Relaxed structures from a DFT study of the reaction O-H* + O-Ti(OtBu)3* → (O)2Ti(OtBu)2* + tBuOH (later ligand exchange; following O-H* + Ti(OtBu)4 → O-Ti(OtBu)3* + tBuOH; the grafted Ti is bonded to one O and one OH of the surface) on hydroxylated anatase TiO2(001), with 4.7 terminal OH per nm²

They can include metastable forms and reference structures, such as a clean host or a free molecule. Learned potentials proposed many of the starting structures, and made any amorphous part.

A slab (C8H28O80Ti37), relaxed in r2SCAN+rVV10 with the first 63 atoms held:
153
Lattice="11.3252 0 0 0 11.3252 0 0 0 30" pbc="T T F"
H 8.209 0.358 6
H 1.219 0.565 6.51
H 5.074 3.08 6.616
O 7.602 0.597 6.709
H 11.316 2.146 6.725
O 0.296 0.587 6.818
O 3.492 0.589 6.821
H 3.692 1.567 6.768
H 7.426 2.144 6.76
O 11.254 3.138 6.787
O 4.137 3.077 6.883
O 7.269 3.125 6.881
O 0.017 5.879 7.621
O 3.733 5.895 7.627
O 7.56 5.909 7.598
O 11.28 9.149 7.622
O 3.805 9.166 7.598
O 7.571 9.197 7.658
Ti 11.31 4.165 8.206
Ti 3.755 10.856 8.22
Ti 7.536 10.867 8.233
Ti 3.772 4.221 8.28
Ti 7.527 4.213 8.252
Ti 11.322 10.812 8.269
Ti -0.001 7.499 8.414
Ti 3.772 7.538 8.405
Ti 7.549 7.511 8.417
O 5.666 11.151 8.643
O 1.909 3.917 8.657
O 9.411 4.004 8.693
O 9.453 11.131 8.65
O 5.644 4.198 8.778
O 5.663 7.532 8.775
O 9.434 7.519 8.785
O 1.884 7.566 8.78
O 1.871 10.9 8.752
O 3.765 3.738 10.233
O 7.541 3.722 10.218
O 11.323 3.737 10.187
O 7.551 11.246 10.197
O 11.315 11.25 10.237
O 3.781 11.277 10.204
O 3.774 7.502 10.328
O 7.546 7.479 10.333
O 11.324 7.494 10.337
Ti 1.874 3.714 10.639
Ti 9.431 3.734 10.633
Ti 5.655 11.305 10.639
Ti 9.438 11.298 10.65
Ti 5.659 3.75 10.664
Ti 1.887 7.501 10.727
Ti 5.658 7.518 10.728
Ti 9.437 7.509 10.728
Ti 1.89 11.271 10.658
O 1.876 1.839 11.058
O 5.665 1.846 11.059
O 9.434 1.844 11.06
O 1.883 5.615 11.093
O 5.657 5.631 11.125
O 9.435 5.617 11.103
O 1.894 9.389 11.119
O 5.66 9.404 11.093
O 9.427 9.398 11.096
O 1.896 11.285 12.637
O 5.661 11.295 12.617
O 9.439 11.295 12.628
O 1.872 3.729 12.672
O 5.667 3.738 12.697
O 9.435 3.732 12.679
O 1.874 7.499 12.694
O 5.647 7.525 12.686
O 9.429 7.509 12.692
Ti 1.885 9.406 13.036
Ti 5.655 9.421 13.027
Ti 9.428 9.413 13.024
Ti 1.895 1.84 13.094
Ti 5.676 1.845 13.099
Ti 9.458 1.85 13.105
Ti 1.856 5.588 13.117
Ti 5.639 5.606 13.114
Ti 9.431 5.586 13.112
O 3.771 9.438 13.43
O 7.542 9.449 13.421
O 11.319 9.437 13.413
O 0.015 1.85 13.524
O 3.787 1.857 13.52
O 7.573 1.851 13.533
O 3.748 5.639 13.546
O 7.535 5.662 13.547
O 11.299 5.64 13.567
O 1.9 1.503 15.012
O 5.681 1.485 15.002
O 9.475 1.571 15.046
O 1.879 9.382 14.983
O 5.657 9.377 14.982
O 9.431 9.387 14.968
O 9.402 5.744 15.124
O 1.864 5.774 15.11
O 5.634 5.862 15.074
Ti 7.544 9.409 15.341
Ti 11.317 9.399 15.326
Ti 3.769 9.39 15.351
Ti 3.797 1.347 15.481
Ti 0.03 1.374 15.516
Ti 7.57 1.383 15.498
Ti 3.75 6.061 15.514
Ti 7.543 6.067 15.504
Ti 11.297 6.05 15.575
O 3.73 7.73 16.132
O 7.551 7.738 16.107
O 11.3 7.75 16.1
O 11.318 11.014 16.145
O 3.772 10.989 16.173
O 7.576 11.012 16.162
O 3.845 2.425 16.862
O 7.557 2.466 16.878
H 3.934 3.417 16.882
H 7.512 3.463 16.943
O 0.181 2.394 16.972
O 3.846 4.984 16.997
O 7.302 5.001 17.009
O 11.274 5.186 17.137
H 6.409 5.06 17.38
H 3.143 4.877 17.681
Ti 0.351 3.749 18.166
H 9.073 1.483 18.531
O 2.055 4.014 18.804
H 4.655 3.256 19.045
H 7.962 3.673 19.124
H 2.862 1.533 19.175
O 10.561 3.464 19.511
H 10.346 0.823 19.58
C 9.399 1.367 19.564
H 4.389 4.878 19.732
C 4.213 3.81 19.874
C 2.721 3.52 19.995
H 8.65 0.775 20.093
C 2.479 2.017 20.074
H 1.41 1.806 20.165
C 9.554 2.729 20.228
C 8.265 3.536 20.16
H 8.406 4.516 20.618
H 7.468 3.01 20.688
H 4.713 3.505 20.795
H 2.981 1.592 20.946
H 2.328 5.328 21.105
C 2.138 4.257 21.194
H 1.062 4.098 21.253
H 10.963 2.032 21.721
C 10.027 2.589 21.67
H 10.177 3.571 22.121
H 2.595 3.9 22.118
H 9.277 2.053 22.253

A slab (C8H28O80Ti37), relaxed in r2SCAN+rVV10 with the first 63 atoms held:
153
Lattice="11.3252 0 0 0 11.3252 0 0 0 30" pbc="T T F"
H 8.209 0.358 6
H 1.219 0.565 6.51
H 5.074 3.08 6.616
O 7.602 0.597 6.709
H 11.316 2.146 6.725
O 0.296 0.587 6.818
O 3.492 0.589 6.821
H 3.692 1.567 6.768
H 7.426 2.144 6.76
O 11.254 3.138 6.788
O 4.137 3.077 6.883
O 7.269 3.125 6.881
O 0.017 5.879 7.621
O 3.733 5.895 7.627
O 7.56 5.909 7.598
O 11.28 9.149 7.622
O 3.805 9.166 7.598
O 7.571 9.197 7.658
Ti 11.31 4.165 8.206
Ti 3.755 10.856 8.22
Ti 7.536 10.867 8.233
Ti 3.772 4.221 8.28
Ti 7.527 4.213 8.252
Ti 11.322 10.812 8.269
Ti -0.001 7.499 8.414
Ti 3.772 7.538 8.405
Ti 7.549 7.511 8.417
O 9.453 11.131 8.65
O 5.666 11.151 8.643
O 1.91 3.917 8.657
O 9.411 4.004 8.693
O 5.644 4.198 8.778
O 5.663 7.532 8.775
O 9.434 7.519 8.785
O 1.884 7.566 8.78
O 1.871 10.9 8.752
O 3.765 3.738 10.233
O 7.541 3.722 10.218
O 11.323 3.737 10.187
O 7.551 11.246 10.197
O 11.315 11.25 10.237
O 3.781 11.277 10.204
O 3.774 7.502 10.328
O 7.546 7.479 10.333
O 11.324 7.494 10.337
Ti 1.874 3.714 10.639
Ti 9.431 3.734 10.633
Ti 5.655 11.305 10.639
Ti 9.438 11.298 10.65
Ti 5.659 3.75 10.664
Ti 1.887 7.501 10.727
Ti 5.658 7.518 10.728
Ti 9.437 7.51 10.728
Ti 1.89 11.271 10.658
O 1.876 1.839 11.058
O 5.665 1.846 11.06
O 9.434 1.844 11.06
O 1.883 5.615 11.093
O 5.657 5.632 11.125
O 9.435 5.617 11.103
O 1.894 9.389 11.119
O 5.66 9.404 11.093
O 9.427 9.398 11.096
O 5.655 11.284 12.6
O 9.436 11.301 12.64
O 1.867 3.719 12.673
O 5.663 3.724 12.698
O 9.44 3.726 12.679
O 1.884 7.504 12.689
O 5.654 7.519 12.694
O 9.423 7.515 12.68
O 1.893 11.294 12.65
Ti 1.886 9.408 13.036
Ti 5.656 9.409 13.03
Ti 9.424 9.418 13.025
Ti 5.664 1.829 13.075
Ti 1.888 1.851 13.109
Ti 9.454 1.871 13.103
Ti 1.863 5.596 13.113
Ti 5.654 5.596 13.128
Ti 9.43 5.607 13.117
O 3.773 9.414 13.435
O 7.54 9.414 13.427
O 11.32 9.411 13.409
O 3.777 1.844 13.524
O 7.566 1.822 13.516
O 11.314 5.618 13.536
O 11.322 1.817 13.561
O 3.757 5.617 13.551
O 7.536 5.613 13.564
O 5.678 1.369 14.951
O 9.439 5.932 15.046
O 1.881 9.437 14.981
O 5.656 9.443 14.989
O 9.433 9.415 14.969
O 1.906 1.65 15.073
O 9.426 1.735 15.121
O 1.862 5.87 15.072
O 5.634 5.853 15.088
Ti 11.318 9.437 15.322
Ti 3.77 9.41 15.355
Ti 7.545 9.404 15.352
Ti 3.801 1.372 15.489
Ti 7.551 1.38 15.465
Ti 3.756 6.074 15.51
Ti 7.545 6.08 15.537
Ti 11.301 6.125 15.532
Ti 0.013 1.445 15.556
O 0.006 7.817 16.124
O 3.745 7.758 16.127
O 7.608 11.05 16.147
O 11.302 11.08 16.117
O 7.534 7.787 16.153
O 3.741 11.029 16.176
O 4.141 2.455 16.864
O 7.114 2.514 16.855
H 4.007 3.454 16.872
O 3.693 4.949 16.938
O 7.601 5.029 16.944
H 7.466 4.039 16.952
O 11.247 5.197 17.05
O 0.135 2.394 17.069
H 6.154 2.494 17.052
H 2.997 4.841 17.633
Ti 0.273 3.822 18.174
H 8.809 1.772 18.573
O 1.978 4.088 18.805
H 4.585 3.428 19.117
H 7.881 4.067 19.156
H 2.843 1.666 19.37
O 10.463 3.631 19.517
H 10.038 1.026 19.614
C 9.136 1.642 19.605
H 4.277 5.084 19.672
C 4.125 4.028 19.902
C 2.642 3.705 20.038
H 8.351 1.112 20.147
C 2.433 2.208 20.224
C 8.189 3.904 20.187
H 1.368 1.977 20.312
C 9.406 2.993 20.251
H 8.417 4.873 20.634
H 7.359 3.454 20.736
H 4.628 3.808 20.845
H 2.183 5.58 21.001
H 2.93 1.859 21.132
H 0.956 4.323 21.24
C 2.026 4.513 21.172
H 10.773 2.202 21.736
C 9.881 2.829 21.689
H 10.11 3.801 22.131
H 2.489 4.243 22.123
H 9.098 2.357 22.285

A slab (C8H28O80Ti37), relaxed in r2SCAN+rVV10 with the first 63 atoms held:
153
Lattice="11.3252 0 0 0 11.3252 0 0 0 30" pbc="T T F"
H 8.209 0.358 6
H 1.219 0.565 6.51
H 5.074 3.08 6.616
O 7.602 0.597 6.709
H 11.316 2.146 6.725
O 0.296 0.587 6.818
O 3.492 0.589 6.821
H 3.692 1.567 6.768
H 7.426 2.144 6.76
O 11.254 3.138 6.788
O 4.137 3.077 6.883
O 7.269 3.125 6.881
O 0.017 5.879 7.621
O 3.733 5.895 7.627
O 7.56 5.909 7.598
O 11.28 9.149 7.622
O 3.805 9.166 7.598
O 7.571 9.197 7.658
Ti 11.31 4.165 8.206
Ti 3.755 10.856 8.22
Ti 7.536 10.867 8.233
Ti 3.772 4.221 8.28
Ti 7.527 4.213 8.252
Ti 11.322 10.812 8.269
Ti -0.001 7.499 8.414
Ti 3.772 7.538 8.405
Ti 7.549 7.511 8.417
O 9.453 11.131 8.65
O 5.666 11.151 8.643
O 1.91 3.917 8.657
O 9.411 4.004 8.693
O 5.644 4.198 8.778
O 5.663 7.532 8.775
O 9.434 7.519 8.785
O 1.884 7.566 8.78
O 1.871 10.9 8.752
O 3.765 3.738 10.233
O 7.541 3.722 10.218
O 11.323 3.737 10.187
O 7.551 11.246 10.197
O 11.315 11.25 10.237
O 3.781 11.277 10.204
O 3.774 7.502 10.328
O 7.546 7.479 10.333
O 11.324 7.494 10.337
Ti 1.874 3.714 10.639
Ti 9.431 3.734 10.633
Ti 5.655 11.305 10.639
Ti 9.438 11.298 10.65
Ti 5.659 3.75 10.664
Ti 1.887 7.501 10.727
Ti 5.658 7.518 10.728
Ti 9.437 7.51 10.728
Ti 1.89 11.271 10.658
O 1.876 1.839 11.058
O 5.665 1.846 11.06
O 9.434 1.844 11.06
O 1.883 5.615 11.093
O 5.657 5.632 11.125
O 9.435 5.617 11.103
O 1.894 9.389 11.119
O 5.66 9.404 11.093
O 9.427 9.398 11.096
O 1.913 11.282 12.633
O 5.66 11.295 12.623
O 9.401 11.293 12.624
O 1.849 3.725 12.668
O 5.647 3.74 12.698
O 9.473 3.731 12.68
O 1.897 7.498 12.702
O 5.668 7.531 12.666
O 9.412 7.507 12.698
Ti 1.901 9.399 13.037
Ti 5.67 9.425 13.038
Ti 9.4 9.41 13.032
Ti 1.898 1.826 13.086
Ti 9.416 1.846 13.095
Ti 5.658 1.856 13.1
Ti 1.895 5.571 13.101
Ti 5.682 5.626 13.111
Ti 9.402 5.583 13.122
O 3.779 9.423 13.441
O 11.317 9.464 13.404
O 11.322 1.822 13.507
O 3.766 1.863 13.52
O 7.546 1.867 13.525
O 3.748 5.626 13.543
O 7.539 9.421 13.452
O 7.557 5.585 13.55
O 0.008 5.716 13.553
O 1.878 1.494 15.001
O 5.649 1.511 15.013
O 9.446 1.549 15.025
O 5.636 6.107 14.983
O 1.874 9.416 14.98
O 5.656 9.359 15.001
O 9.441 9.415 14.977
O 9.47 5.714 15.131
O 1.873 5.629 15.164
Ti 11.316 9.446 15.294
Ti 11.324 1.408 15.447
Ti 3.778 9.386 15.363
Ti 7.543 9.392 15.408
Ti 3.768 1.36 15.498
Ti 7.536 1.391 15.509
Ti 11.317 6.046 15.468
Ti 3.78 6.061 15.492
Ti 7.522 6.067 15.587
O 0.008 7.715 15.998
O 3.664 7.729 16.14
O 11.314 11.06 16.13
O 7.622 7.802 16.241
O 3.763 10.996 16.177
O 7.558 11.027 16.199
O 7.528 2.527 16.832
O 0.086 2.644 16.776
O 3.716 2.431 16.884
H 3.835 3.423 16.943
H 7.403 3.55 16.858
O 4.236 4.941 16.877
O 7.214 4.993 16.852
H 5.203 4.922 17.048
O 11.262 5.4 17.397
H 11.092 6.177 17.941
Ti 0.245 3.667 18.234
H 8.942 1.357 18.343
O 1.855 3.654 18.973
H 4.536 3.189 19.067
H 7.785 3.507 19.056
H 2.94 1.295 19.205
H 10.205 0.648 19.379
C 9.248 1.177 19.372
O 10.376 3.285 19.467
H 4.087 4.777 19.716
H 8.498 0.539 19.843
C 4.067 3.704 19.905
C 2.568 1.704 20.145
C 9.365 2.494 20.126
C 2.635 3.225 20.105
C 8.071 3.293 20.084
H 1.538 1.371 20.296
H 7.27 2.718 20.552
H 8.188 4.233 20.625
H 4.645 3.496 20.808
H 3.178 1.318 20.964
H 2.098 4.944 21.296
C 2.029 3.855 21.352
H 0.981 3.574 21.452
H 10.757 1.711 21.59
C 9.822 2.271 21.561
H 9.064 1.7 22.101
H 9.964 3.224 22.073
H 2.565 3.522 22.242
